Simulation summary

We ran harmonic transition-state theory on RPBE//rev-vdW-DF2 on the reaction Mo(C6H6)2* + O* → Mo(cyclo[CCHCHCHCHCH])(C6H6)* + OH* on Mo(110) precovered with 9.1 O per nm² (slab area 1.75 × 10⁻¹⁴ cm² per cell) (remark: the barrier may be far too high, as the path may not begin at the reactant's lowest pose; may be too fast, as any rise to the separated fragments isn't counted) and found that its log10 of the forward rate constant in s⁻¹ (200 °C, per site at unit coverages) is -2.4, its log10 of the forward rate constant in s⁻¹ (300 °C, per site at unit coverages) is 0.2 and its log10 of the forward rate constant in s⁻¹ (400 °C, per site at unit coverages) is 2.1.
We ran r²SCAN+rVV10//rev-vdW-DF2 on the bond scission of adsorbed RhCl2 that gives RhCl* and Cl* on rhodium (100) (remark: the same calculation in rev-vdW-DF2 missed its lab check) and found that its activation barrier from the adsorbed reactant is 0.24 eV.